Calculated properties

Task: estimate the HSE06 result for a Cs2Ge2Se5(100) slab (space group C2/c, No. 15) (Se termination above Se and Cs, from the bulk band edges).
Answer: ionization potential (IP) 5.58 eV

Q: What does HSE06 give for a NaLi3BaB6O12(01-12) slab (space group R-3, No. 148) (O termination above B, from the bulk band edges)?
A: The ionization potential (IP) is 6.80 eV.

Q: What does HSE06 give for the (11-1) surface of Sn2OF5 (space group C2/m) (ending in F over SnO, from the bulk band edges)?
A: The ionization potential (IP) is 9.09 eV.

Task: estimate the r²SCAN result for a gamma-TaON(110) slab (O termination above N, from the bulk band edges).
Answer: ionization potential (IP) 6.80 eV

Task: estimate the r2SCAN+U result for the (10-12) surface of Ba3Cr2MoO9 (space group P63/mmc) (ending in Ba (out of BaO2) over half a plane of Ba, 2 O (out of BaO2) and Cr, from the bulk band edges).
Answer: ionization potential (IP) 3.54 eV

Task: estimate the HSE06 result for the (100) surface of SrRuO3 (space group C2/m) (ending in O over Sr, from the bulk band edges).
Answer: ionization potential (IP) 4.98 eV

Q: What does r2SCAN+rVV10 give for a Pb3Bi2S6(001) slab (space group C2/m, No. 12) (S termination above Pb, from the bulk band edges)?
A: The ionization potential (IP) is 5.25 eV.

Q: What does r2SCAN+rVV10 give for a Na2CaP2S6·8H2O(11-1) slab (space group C2/c, No. 15) (S termination above NaPS, from the bulk band edges)?
A: The ionization potential (IP) is 6.12 eV.

Q: What does HSE06 give for the (011) surface of CaSn2O4 (space group Imma) (ending in half a plane of Ca over Sn, from the bulk band edges)?
A: The ionization potential (IP) is 3.62 eV.

Q: What does HSE06 give for an ordered CuIn0.5Ga0.5S2(101) slab (space group I-4, No. 82) (S termination above In, S and Ga, from the bulk band edges)?
A: The ionization potential (IP) is 5.92 eV.

Task: estimate the r2SCAN+rVV10 result for an ordered AgAlTe1.5S0.5(110) slab (space group C2, No. 5) (S termination above Al, from the bulk band edges).
Answer: ionization potential (IP) 5.57 eV

Task: estimate the HSE06 result for a Sb3AsSe6(10-2) slab (space group P21/m, No. 11) (Se termination above Se and SbAsSe3, from the bulk band edges).
Answer: ionization potential (IP) 5.03 eV

Task: estimate the HSE06 result for a Rb2WCl6(20-1) slab (space group C2/m, No. 12) (RbCl3 termination above W, from the bulk band edges).
Answer: ionization potential (IP) 5.68 eV

Task: estimate the HSE06 result for the (105) surface of Ag3Ga2AlSe6 (space group I-4) (ending in GaSe over Se, AlSe, Ag, Se, Ag, GaSe, Se and AlSe, from the bulk band edges).
Answer: ionization potential (IP) 6.17 eV

Task: estimate the r²SCAN result for an inverse spinel MgGa2O4(100) slab (space group P4122, No. 91) (a half layer of Ga2O4 termination above MgGa3O4, from the bulk band edges).
Answer: ionization potential (IP) 7.96 eV

Task: estimate the r²SCAN result for a Ba2P6O17(10-1) slab (space group P21, No. 4) (O (out of BaO) termination above a half layer of O, a half layer of O, P, O, Ba (out of BaO) and O, from the bulk band edges).
Answer: ionization potential (IP) 9.16 eV

Task: estimate the HSE06 result for a Sr2Cu2ZnO2S2(101) slab (space group I4/mmm, No. 139) (a half layer of ZnO termination above S, from the bulk band edges).
Answer: ionization potential (IP) 4.84 eV

Task: estimate the r²SCAN result for a CsNO3(11-20) slab (space group P31, No. 144) (O (out of 3 O) termination above O, CsN (out of Cs3N3O2), a half layer of O and 2 O, from the bulk band edges).
Answer: ionization potential (IP) 6.12 eV

Q: What does r²SCAN give for a Te2O5(102) slab (space group P21, No. 4) (O (out of TeO) termination above Te (out of TeO), O (out of 3 O), O (out of TeO), Te (out of TeO), 2 O (out of 3 O), O (out of TeO), Te (out of TeO) and 3 O, from the bulk band edges)?
A: The ionization potential (IP) is 7.72 eV.

Q: What does r²SCAN give for an ordered In0.75Ga0.25P(100) slab (space group P-43m, No. 215) (a half layer of In termination above 2 P, from the bulk band edges)?
A: The ionization potential (IP) is 4.84 eV.

Q: What does r2SCAN+rVV10 give for an ordered SrTe0.2Se0.8(310) slab (space group I4/m, No. 87) (Sr termination above Sr3TeSe4, from the bulk band edges)?
A: The ionization potential (IP) is 4.77 eV.

Q: What does HSE06 give for a wurtzite GaAs(11-20) slab (GaAs termination above GaAs, from the bulk band edges)?
A: The ionization potential (IP) is 5.14 eV.
In the lab, GaAs (F-43m) shows an ionisation energy of 5.5 eV (sum of gap and electron affinity).

Task: estimate the r2SCAN+rVV10 result for a CuCd2GaTe4(110) slab (space group I-42m, No. 121) (Cd2Te2 termination above CuGaTe2, from the bulk band edges).
Answer: ionization potential (IP) 5.07 eV

Q: What does HSE06 give for an ordered CaZr0.5Ti0.5GeO5(110) slab (space group P-1, No. 2) (O termination above O, O, O and Ca2ZrTiGe2O2, from the bulk band edges)?
A: The ionization potential (IP) is 8.14 eV.